Calculations on a nanosheet of ZrSeTe with PBE+D3(BJ) yield a formation energy of -0.88 eV per atom. Calculations on Cd2ZnMgO4 (Cm) (superlattice, 1/1 stacking) with revPBE+D3(BJ) (remark: doubtful: it includes the strain energy of another functional's geometry) yield a formation energy of -1.43 eV per atom. Calculations on B27 titanium monosilicide with DFT (PBEsol) yield a formation energy of -0.85 eV per atom. Measurements on TiSi (Pnma) find a formation enthalpy of -39.2 kcal/mol (298 K). With DFT (PBEsol), we obtain for GaSbSe3 (Cc) (remark: doubtful: it includes the strain energy of another functional's geometry) a formation energy of -0.33 eV per atom.